Calculated properties

formula; space group; system; theory; remark; result
CsRbC2O2; Cmcm; -; PBEsol; doubtful; reciprocal of the direction-averaged inverse hole effective mass 2.663 m₀
Mg4Zn4SeTe7; Pmm2; -; PBEsol; -; "reciprocal of the direction-averaged inverse hole effective mass 0.296 m₀; G_Hill 16.45 GPa; Young's modulus (Voigt–Reuss–Hill average) 43.82 GPa; highest zone-center phonon frequency of the computed cell 302.6 1/cm; enthalpy of mixing ΔH_mix from the Pmm2 end members Mg8SeTe7 and Zn8SeTe7 19.00 meV atom⁻¹; ν (Hill average) 0.332"
Rb2Be8AsP5; P2/m; -; HLE17; -; reciprocal of the direction-averaged inverse hole effective mass 0.452 m₀
ScSe2; P-1; isolated sheet, 2 ML; SCAN+rVV10; -; reciprocal of the direction-averaged inverse hole effective mass 1.221 m₀